DFT (PBEsol) gives CeC (space group No. 225) (lattice fixed to that of CeN) a mean distance to the nearest neighbour of 2.494 Å and a mean distance from the C site to its 6 nearest neighbours of 2.494 Å. DFT (PBEsol) predicts that α-quartz GeO2 (space group No. 154) (pressure: 3 GPa) (remark: doubtful) has a mean distance to the nearest neighbour of 1.748 Å, a shortest distance from O to its first shell of neighbours of 1.748 Å and a longest distance from O to its first shell of neighbours of 1.757 Å. r2SCAN meta-GGA predicts that Sr2CuO3 (space group Immm) (+1.5% uniaxial strain along [010], other dimensions held) has a mean distance to the nearest neighbour of 2.144 Å, a shortest distance from Cu to its first shell of neighbours of 1.942 Å and a longest distance from Cu to its first shell of neighbours of 1.996 Å. DFT (PBEsol) gives fergusonite LaNbO4 (space group No. 15) (ε_biax = +1% in the (010) plane, all other strains zero) a mean distance to the nearest neighbour of 1.980 Å, a shortest distance from Nb to its first shell of neighbours of 1.857 Å and a longest distance from Nb to its first shell of neighbours of 1.928 Å.